rhombohedral palladium silicide Pd3Si2 in R-3m, rhombohedral, (0001) in-plane biaxial strain of +2.4% | TM (remark: doubtful) | strain energy 12.94 meV per atom